Computed values

When MoO2Cl2 adsorbed on a full inhibitor layer of iodoethane (bound by EtI + H* → C2H5* + HI; 4.5 per nm²), less one molecule per cell, on amorphous Al2O3 with 7.2 OH per nm² (1.11 nm² cell) is calculated with optB88-vdW//r2SCAN+rVV10 (remark: not checked against measurements; one patch of a glass that a learned potential made; the slab has a lower form), the molecular adsorption energy (negative if bound) is -1.07 eV.
We ran HSE06 ΔSCF on r2SCAN+rVV10 geometries on an N atom (in C2H7AlN; bonded to 2 H and Al; accepting 2 H bonds from N, donating an H bond to N) of the adsorbed product of the step N-AlEt2* + NH3 → N-AlEt(NH2)* + C2H6 (earlier: AlEt3 monomer binds at N-H and loses Et as C2H6) on AlN(10-10), with one NH2 on each top Al and one H on each top N (coverage 1.08 per nm²) (remark: not checked against measurements; the product may have lower forms) and found that its core-level N 1s binding-energy shift (relative to N bonded to 3 H in gaseous NH3) is -3.84 eV.
We ran r2SCAN + Boltzmann transport with a constant mean free path on B2 AgLa (r2SCAN structure) (remark: this method missed its lab check; the lattice has imaginary phonons at 295 K in one or more functionals) and found that its ordinary weak-field Hall coefficient at 295 K (negative if electron-like) is 1.41 ×10⁻¹⁰ m³/C.
We ran PBEsol ΔSCF on r2SCAN+rVV10 geometries on a Zr atom (bonded to 4 Cl, and to N of the surface) of intact adsorbed ZrCl4 on bare TiN(100) (coverage 0.86 per nm²) (remark: its lab check passed, but had no case like this; its calibration, in a metal, may not carry over; less sure for a transition metal in a compound) and found that its core-level Zr 3d5/2 binding energy (from the Fermi level, calibrated to one measured line) is 180.28 eV.
We ran ωB97M-V/SMD//B3LYP-D4 on the intermediate in the aqueous cleavage of the In-N bond of In(OH)2(H2O)-NH2 (a cluster model of InN) by HCl (3 further explicit waters, etchant at 1 mol/L, its parts already together, a path on which the metal first binds the new group; at this point: with the bond whole and a new group other than water on the metal) and found that its In-N Wiberg bond order (bond to the leaving group) is 0.34, its intrinsic atomic orbital charge on the central In is 1.46 e, its intrinsic atomic orbital charge on the leaving N is -0.81 e and its In-Cl Wiberg bond order (new bond) is 0.69.
When the reaction Al(C2H5)* + H* → Al* + C2H6* on Al-terminated Al3Ta(110) is calculated with r2SCAN+rVV10//rev-vdW-DF2 (remark: the same calculation in rev-vdW-DF2 missed its lab check; a lower minimum lies just before the saddle), the activation barrier from the separately adsorbed reactants is 1.35 eV.
When an O atom (bonded to 3 In and 1 Zn; 3.24 Å from the defect) at interstitial H (charge -1; as a hydroxyl; nearest metals In at 2.5 Å, Zn at 2.6 Å, Ga at 2.6 Å, In at 2.6 Å and In at 3.0 Å) in a-InGaZnO (In:Ga:Zn = 2:1:1) is calculated with LAK on r2SCAN geometries (remark: such values missed their lab check; a learned potential made the glass; it may ionize in a larger cell; metals trap two of the electrons, and in HSE06 such forms are almost never as stable as charge +1; includes a lasting rearrangement of the glass), the quadrupole coupling C_Q of ¹⁷O is -2.77 MHz.
When Ga-site Zr at the (111) ESF in gallium arsenide (#216) (charge +1) is calculated with PBEsol on rescaled r2SCAN geometries (VASP) (remark: not checked against measurements; uncertain by about 0.005 eV from the potential step across the fault), the segregation energy (on the site nearest the fault plane, negative if bound, from the side of the polar fault on which the guest's energy is lower) is -0.104 eV.
When single Pb atom on freestanding pristine monolayer HfSe2 in the 1T phase (where it lands) is calculated with r2SCAN+rVV10, the Bader charge of Pb is 0.95 e, the shortest Pb-Se distance is 2.79 Å and the shortest Pb-Hf distance is 3.44 Å.
When SiBr2(ads) on Si-terminated TiSi2(111), C54 phase is calculated with r2SCAN+rVV10//rev-vdW-DF2 (remark: the same calculation in rev-vdW-DF2 missed its lab check on binding energies; some starts fell apart, so it may be short-lived), the harmonic free energy of adsorption at 10 Pa (200 °C) is -0.94 eV, the harmonic free energy of adsorption at 10 Pa (300 °C) is -0.68 eV and the harmonic free energy of adsorption at 10 Pa (400 °C) is -0.42 eV.
We ran HSE06 on r2SCAN+rVV10 geometries on layered hexagonal (held flat) AlN with B on 8.33% of the cation sites (clamped to the wurtzite phase's (0001) plane at 0% biaxial strain, one quasi-random Al44B4N48 cell) (remark: this method missed its lab check) and found that its computed band gap (counting any defect levels) is 4.90 eV.
We ran r2SCAN on a Ga atom (bonded to 5 O; 3.60 Å from the defect) at interstitial H (charge -1; as H on metal; nearest metals Ga at 1.6 Å, Ga at 2.4 Å, Ga at 2.9 Å, Ga at 3.0 Å and Zn at 3.1 Å) in amorphous gallium zinc oxide with an atomic Ga:Zn ratio of 5:1 (remark: not checked against measurements; a learned potential made the glass; usually not the lowest form at this charge; without the cell's charged background, about 0.2 eV higher per unit of positive charge; with the core hole its sign may differ) and found that its initial-state Ga 1s binding-energy shift (relative to its element's mean in the defect-free film) is -0.46 eV and its initial-state Ga 1s binding-energy shift (relative to the same atom without the defect) is -0.34 eV.
We ran ωB97M-V//r2SCAN+rVV10 on the reaction Zr* + F* + Si(CH3)3(OCH3)(g) → Zr(OCH3)* + SiF(CH3)3(g) at a top Zr atom (originally bonded to 6 F) on beta-ZrF4 (100) (1.54 nm² cell) (remark: not checked against measurements) and found that its reaction energy of the ligand's uptake is -0.58 eV.
When an As atom (bonded to 3 H, and to Co of the surface) of intact adsorbed AsH3 on bare CoSi2(111), ending in a Si-Co-Si trilayer (coverage 0.91 per nm²) is calculated with PBEsol ΔSCF on r2SCAN+rVV10 geometries (remark: its lab check passed, but had no case like this; its calibration, in a metal, may not carry over), the core-level As 3d5/2 binding energy (from the Fermi level, calibrated to one measured line) is 42.49 eV.
We ran LAK + Boltzmann transport with a constant mean free path on Sn2Cu2Sr (#12) (r2SCAN structure, axes b < c < a) (remark: not checked against measurements) and found that its transverse orbital magnetoresistance Δρ/ρ (averaged over three axes, with field times mean free path at 100 T nm) is 1.2 %, its transverse orbital magnetoresistance Δρ/ρ (averaged over three axes, with field times mean free path at 1000 T nm) is 35 %, its longitudinal orbital magnetoresistance Δρ/ρ (averaged over three axes, with field times mean free path at 100 T nm) is 0.54 % and its longitudinal orbital magnetoresistance Δρ/ρ (averaged over three axes, with field times mean free path at 1000 T nm) is 14 %.
When the conversion of H2O* + O* to 2 OH* on the Si-terminated TaSi2(10-12) slab is calculated with harmonic transition-state theory on rev-vdW-DF2 (remark: this method missed its lab check on barriers; the surface itself rearranges), the log10 of the forward rate constant in s⁻¹ (200 °C, per site at unit coverages) is 11.3, the log10 of the forward rate constant in s⁻¹ (300 °C, per site at unit coverages) is 11.3 and the log10 of the forward rate constant in s⁻¹ (400 °C, per site at unit coverages) is 11.3.